Calculated properties

aqueous-phase Ge–O bond scission by HF + H3O⁺ in the SiGe model cluster Ge(SiH3)3-OH, 1 M pre-complexed etchant, +3 explicit H2O, associative route | ωB97M-V/C-PCM//B3LYP-D4 (remark: this method missed its lab check; rough, as its top isn't a saddle) | overall free-energy barrier ΔG‡ (25 °C, largest climb from the reactants or any earlier minimum): 29.7 kJ mol⁻¹ | common logarithm of the transition-state theory (TST) rate per bond per second with 1 molar pre-associated etchant at 25 °C: 7.6
aqueous-phase Si–Ge bond scission by HF + H3O⁺ in the SiGe model cluster SiH3-GeH3, associative alternative to the most favorable pathway found, 1 M etchant as a preformed complex, 3 added explicit waters | DLPNO-CCSD(T)/CBS//B3LYP-D4 plus ωB97M-V/SMD solvation (remark: this method missed its lab check; ωB97M-V's barriers for Ge and SiGe are far above those from measured etch rates) | overall free-energy barrier ΔG‡ (25 °C, largest climb from the reactants or any earlier minimum): 130.4 kJ mol⁻¹
aqueous cleavage of the Ge-Si bond of GeH2-Si on an edge of a ten-atom cage cut from silicon and capped with H, as on a (100) face, with Si elsewhere (a cluster model of SiGe) by F⁻, 3 additional explicit H₂O, etchant at 1 mol L⁻¹, alternative pathway (direct, no adduct) rather than the lowest found | PBE0-D3(BJ)/SMD//B3LYP-D4 (remark: this method missed its lab check; rough, as a constrained structure stands in for a saddle; ωB97M-V's barriers for Ge and SiGe are far above those from measured etch rates) | overall free-energy barrier ΔG‡ (25 °C, largest climb from the reactants or any earlier minimum): 161.2 kJ mol⁻¹
the aqueous cleavage of the Si-N bond of SiF3-NHCH3 (a cluster model of SiCN) by F⁻, 3 further explicit waters, etchant at 1 mol/L, an alternative to the lowest path found, associative path | ωB97M-V/SMD//B3LYP-D4 (remark: this method missed its lab check; ωB97M-V's Si-N barriers are far below those from measured etch rates) | overall free-energy barrier ΔG‡ (25 °C, largest climb from the reactants or any earlier minimum): 43.7 kJ mol⁻¹